According to DD-r²SCAN, the B-vacancy pair (B(Si)–Vac(N)) in beta-silicon nitride (on the N site with 3 Si neighbours at a mean 1.73 Å, net spin 0 μB at charge 0 and 1 μB at charge -1) (remark: one charge is never the lowest (negative U); such values missed their lab check) has an Eem^vert (e⁻ capture, initial q = 0) of 0.70 eV, a vertical excitation energy from the defect level to the CBM, initial charge state -1 of 2.48 eV, a photon energy of vertical emission on hole capture at charge -1, if radiative of 4.47 eV and an E_abs for hole photoemission to the valence band from q = 0 (vertical) of 6.25 eV.

According to HSE06, Fe substituting for Ge (Fe(Ge)) in rutile germania (net spin 4 μB at charge 0 and 5 μB at charge -1, in a metastable form at charge 0) (remark: such energies were too low in their lab check) has an Eem^vert (e⁻ capture, initial q = 0) of 1.62 eV, a vertical excitation energy from the defect level to the CBM, initial charge state -1 of 3.71 eV, a photon energy of vertical emission on hole capture at charge -1, if radiative of 0.07 eV and an E_abs for hole photoemission to the valence band from q = 0 (vertical) of 2.15 eV.

At the DD-r²SCAN level, the Nb-Si pair (Nb(Hf)–Si(Hf)) in m-hafnia (net spin 1 μB at charge 0 and 2 μB at charge -1, in a metastable form at charge 0) (remark: the host also self-traps holes; such values missed their lab check) shows a photon energy of vertical emission on hole capture at charge -1, if radiative of 3.74 eV and an E_abs for hole photoemission to the valence band from q = 0 (vertical) of 5.62 eV.

According to r2SCAN, F substituting for O (F(O)) in sinoite (disilicon dinitride oxide) (net spin 1 μB at charge 0 and 0 μB at charge -1, in a metastable form at charge -1) (remark: one charge is never the lowest (negative U); such energies were too low in their lab check) has an Eem^vert (e⁻ capture, initial q = 0) of 0.24 eV, a vertical excitation energy from the defect level to the CBM, initial charge state -1 of 3.02 eV, a photon energy of vertical emission on hole capture at charge -1, if radiative of 2.60 eV and an E_abs for hole photoemission to the valence band from q = 0 (vertical) of 5.39 eV.

At the HSE06 level, N in an interstitial position (N(i)) in monoclinic zirconium dioxide [No. 14] (net spin 1 μB at charge -2 and 0 μB at charge -3) (remark: one charge is never the lowest (negative U); the host also self-traps holes; such energies were too low in their lab check) shows a photon energy of vertical emission on hole capture at charge -3, if radiative of 1.15 eV and an E_abs for hole photoemission to the valence band from q = -2 (vertical) of 4.63 eV.

According to DD-r²SCAN, Mn on Hf's site in HfSiO4 [I41/amd] (net spin 5 μB at charge +2 and 4 μB at charge +1) (remark: the spin is unsure; such values missed their lab check) has an Eem^vert (e⁻ capture, initial q = +2) of 5.76 eV and an E_abs for hole photoemission to the valence band from q = +2 (vertical) of 2.82 eV.

According to r2SCAN, the C-vacancy pair (C(O)–Vac(O)) in β-gallium(III) oxide (on the O site with 3 Ga neighbours at a mean 1.91 Å and the O site with 4 Ga neighbours at a mean 2.01 Å, net spin 0 μB at charge +2 and 1 μB at charge +1, in a metastable form at charge +2) (remark: one charge is never the lowest (negative U); such energies were too low in their lab check) has an Eem^vert (e⁻ capture, initial q = +2) of 1.26 eV and a vertical excitation energy from the defect level to the CBM, initial charge state +1 of 2.94 eV.

At the HISS level, the Si-vacancy pair (Si(Hf)–Vac(O)) in ordered Hf0.5Zr0.5O2 [No. 7] (on the O site with 2 Hf + 2 Zr neighbours at a mean 2.19 Å, net spin 1 μB at charge +1 and 0 μB at charge 0, in a metastable form at charge 0) (remark: one charge is never the lowest (negative U); such values missed their lab check) shows an Eem^vert (e⁻ capture, initial q = +1) of 0.69 eV and a vertical excitation energy from the defect level to the CBM, initial charge state 0 of 2.59 eV.

According to DD-r²SCAN, the P-C pair (P(C)–C(i)) in 4H-silicon carbide (on the hexagonal site of C, net spin 0 μB at charge +1 and 1 μB at charge 0) (remark: may be a broken-symmetry spin state; it has rearranged away from the named sites; such values missed their lab check) has an Eem^vert (e⁻ capture, initial q = +1) of 0.52 eV, a vertical excitation energy from the defect level to the CBM, initial charge state 0 of 2.48 eV, a photon energy of vertical emission on hole capture at charge 0, if radiative of 1.03 eV and an E_abs for hole photoemission to the valence band from q = +1 (vertical) of 2.98 eV.

According to r2SCAN, the C-vacancy pair (C(O)–Vac(O)) in quartz (silica) [No. 154] (net spin 2 μB at charge 0 and 1 μB at charge -1) (remark: the spin is unsure; a lower electronic state was found; such energies were too low in their lab check) has an Eem^vert (e⁻ capture, initial q = 0) of 1.90 eV, a vertical excitation energy from the defect level to the CBM, initial charge state -1 of 4.20 eV, a photon energy of vertical emission on hole capture at charge -1, if radiative of 2.41 eV and an E_abs for hole photoemission to the valence band from q = 0 (vertical) of 4.71 eV.

At the DD-r²SCAN level, Sc substituting for Al (Sc(Al)) in α-aluminum oxide [No. 167] (net spin 0 μB at charge 0 and 1 μB at charge -1) (remark: such values missed their lab check) shows an Eem^vert (e⁻ capture, initial q = 0) of 0.28 eV, a vertical excitation energy from the defect level to the CBM, initial charge state -1 of 2.74 eV, a photon energy of vertical emission on hole capture at charge -1, if radiative of 7.41 eV and an E_abs for hole photoemission to the valence band from q = 0 (vertical) of 9.87 eV.

At the DD-r²SCAN level, Sb substituting for N (Sb(N)) in AlN (aluminum nitride) (net spin 0 μB at charge +6 and 1 μB at charge +5) (remark: one charge is never the lowest (negative U); an unsure charge correction; such values missed their lab check) shows an Eem^vert (e⁻ capture, initial q = +6) of 4.18 eV, a vertical excitation energy from the defect level to the CBM, initial charge state +5 of 6.47 eV, a photon energy of vertical emission on hole capture at charge +5, if radiative of 0.18 eV and an E_abs for hole photoemission to the valence band from q = +6 (vertical) of 2.46 eV.